Formula, System, Theory, Remark, Result
"fragmentation of surface-bound CHCHN into HCN and CH adsorbates on NiSi(010) (Ni and Si in the terminating layer, unit cell edges b < a < c)", -, r²SCAN+rVV10//rev-vdW-DF2, "the same calculation in rev-vdW-DF2 missed its lab check; the barrier may be too low, as DFT didn't follow the whole path", activation energy (E_a) relative to the adsorbed reactant state 1.34 eV
reaction Al(CH3)* → Al* + CH3* on Al/Ni-terminated NiAl(110) precovered with 5.3 Al(CH3) per nm², periodic surface cell of 0.94 square nanometres, r²SCAN+rVV10//rev-vdW-DF2, the same calculation in rev-vdW-DF2 missed its lab check on clean surfaces' barriers, "activation energy (E_a) relative to the adsorbed reactant state 2.13 eV; transition-state energy relative to the separately adsorbed products 0.53 eV; change in apparent activation energy relative to the clean surface, both measured from the gas phase 0.43 eV"
SiH2Cl2* → SiH2Cl* + Cl* step on NbSi2(10-12) with Si termination and 9.1 Cl per nm² preadsorbed, periodic surface cell of 1.53 square nanometres, optB88-vdW//rev-vdW-DF2, "the same calculation in rev-vdW-DF2 missed its lab check on clean surfaces' barriers; the surface itself rearranges; the layer rearranges into a lower form than its reference; an adsorbed state may be short-lived; it may split as it lands; the layer has a lower arrangement that the search missed; counts from the reactant's rearranged layer; the top may be too high, as its layer is in a higher form than the reactant's; the search may have missed a lower arrangement of the layer; may include a further rebuilding of the surface; only an estimate, as no saddle converged", activation energy (E_a) relative to the adsorbed reactant state 1.95 eV
elementary step *MoO2I2 → *MoO2I + *I on tetragonal-phase MoSi2(110) with mixed Mo/Si termination, -, rev-vdW-DF2, this method missed its lab check; it probably has a faster way to split, activation energy (E_a) relative to the adsorbed reactant state 0.20 eV; energy of the activated complex relative to the reactant in the gas phase -4.27 eV